Simulation summary

Calculations on IrNb3Te6 (#182) with DFT-r2SCAN yield an interband ε2 (0.5 eV) of 26, an interband ε2 (0.75 eV) of 18, an interband ε2 (1 eV) of 19, an interband ε2 (1.25 eV) of 16, an interband ε2 (1.5 eV) of 20 and an interband ε2 (2 eV) of 11.
With DFT-r2SCAN, we obtain for BaRhIn4 (#51) an interband ε2 (3 eV) of 12 and an interband ε2 (5 eV) of 6.0.
With DFT-r2SCAN, we obtain for Ca3Pt8Bi (#160) an interband ε2 (0.5 eV) of 86, an interband ε2 (0.75 eV) of 66, an interband ε2 (1 eV) of 38, an interband ε2 (1.25 eV) of 27, an interband ε2 (1.5 eV) of 23 and an interband ε2 (2 eV) of 21.
Calculations on LaPtAu4 (R3m) with DFT-r2SCAN yield an interband ε2 (3 eV) of 13 and an interband ε2 (5 eV) of 8.5.
Calculations on AgZn2Ga3 (#70) with DFT-r2SCAN yield an interband ε2 (3 eV) of 15 and an interband ε2 (5 eV) of 2.7.
Calculations on YPtB4 (#139) with DFT-r2SCAN yield an interband ε2 (3 eV) of 10 and an interband ε2 (5 eV) of 8.5.
Calculations on CaPdPb (#189) with DFT-r2SCAN yield an interband ε2 (0.5 eV) of 27, an interband ε2 (0.75 eV) of 30, an interband ε2 (1 eV) of 43, an interband ε2 (1.25 eV) of 31, an interband ε2 (1.5 eV) of 20 and an interband ε2 (2 eV) of 26.
With DFT-r2SCAN, we obtain for MgAgAl (#38) an interband ε2 (0.5 eV) of 147, an interband ε2 (0.75 eV) of 91, an interband ε2 (1 eV) of 67, an interband ε2 (1.25 eV) of 58, an interband ε2 (1.5 eV) of 43 and an interband ε2 (2 eV) of 25.
Calculations on Hf3Cu4Si4 (#71) with DFT-r2SCAN yield an interband ε2 (3 eV) of 14 and an interband ε2 (5 eV) of 11.
Calculations on BaRhAl9 (#194) with DFT-r2SCAN yield an interband ε2 (0.5 eV) of 55, an interband ε2 (0.75 eV) of 50, an interband ε2 (1 eV) of 52, an interband ε2 (1.25 eV) of 53, an interband ε2 (1.5 eV) of 37 and an interband ε2 (2 eV) of 32.
Calculations on Sc2NiSn2 (#12) with DFT-r2SCAN yield an interband ε2 (0.5 eV) of 51, an interband ε2 (0.75 eV) of 31, an interband ε2 (1 eV) of 26, an interband ε2 (1.25 eV) of 20, an interband ε2 (1.5 eV) of 19 and an interband ε2 (2 eV) of 16.
Calculations on Y3GaO (#221) with DFT-r2SCAN yield an interband ε2 (3 eV) of 8.6 and an interband ε2 (5 eV) of 7.4.
With DFT-r2SCAN, we obtain for Ti6TaAl5 (Cmmm) an interband ε2 (3 eV) of 15 and an interband ε2 (5 eV) of 6.6.
Calculations on IrCu6Zn10 (#162) with DFT-r2SCAN yield an interband ε2 (3 eV) of 13 and an interband ε2 (5 eV) of 6.0.
Calculations on LaMgZnGa2 (#119) with DFT-r2SCAN yield an interband ε2 (0.5 eV) of 46, an interband ε2 (0.75 eV) of 38, an interband ε2 (1 eV) of 38, an interband ε2 (1.25 eV) of 34, an interband ε2 (1.5 eV) of 25 and an interband ε2 (2 eV) of 21.
Calculations on SrAg10Zn2 (#69) with DFT-r2SCAN yield an interband ε2 (3 eV) of 2.5 and an interband ε2 (5 eV) of 4.0.
Calculations on Sr2NiPd3Ge4 (#115) with DFT-r2SCAN yield an interband ε2 (0.5 eV) of 44, an interband ε2 (0.75 eV) of 58, an interband ε2 (1 eV) of 37, an interband ε2 (1.25 eV) of 24, an interband ε2 (1.5 eV) of 17 and an interband ε2 (2 eV) of 10.
Calculations on SrNi2Ga5 (#71) with DFT-r2SCAN yield an interband ε2 (0.5 eV) of 42, an interband ε2 (0.75 eV) of 43, an interband ε2 (1 eV) of 46, an interband ε2 (1.25 eV) of 39, an interband ε2 (1.5 eV) of 28 and an interband ε2 (2 eV) of 18.
Calculations on Ta2CuGa3 (#194) with DFT-r2SCAN yield an interband ε2 (3 eV) of 17 and an interband ε2 (5 eV) of 15.
With r2SCAN+rVV10, we obtain for Nb2Se3 (#156) an interband ε2 (0.5 eV) of 54, an interband ε2 (0.75 eV) of 17, an interband ε2 (1 eV) of 11, an interband ε2 (1.25 eV) of 8.7, an interband ε2 (1.5 eV) of 9.7 and an interband ε2 (2 eV) of 11.
With DFT-r2SCAN, we obtain for Ca3In12Ga (#123) an interband ε2 (0.5 eV) of 157, an interband ε2 (0.75 eV) of 128, an interband ε2 (1 eV) of 81, an interband ε2 (1.25 eV) of 53, an interband ε2 (1.5 eV) of 34 and an interband ε2 (2 eV) of 14.
With DFT-r2SCAN, we obtain for Sc4AlSnN (#63) an interband ε2 (3 eV) of 13 and an interband ε2 (5 eV) of 9.3.
With DFT-r2SCAN, we obtain for Y4ScSe5 (#139) an interband ε2 (3 eV) of 1.3 and an interband ε2 (5 eV) of 6.2.
Calculations on SrMg6Si2 (#123) with DFT-r2SCAN yield an interband ε2 (0.5 eV) of 45, an interband ε2 (0.75 eV) of 28, an interband ε2 (1 eV) of 29, an interband ε2 (1.25 eV) of 26, an interband ε2 (1.5 eV) of 26 and an interband ε2 (2 eV) of 32.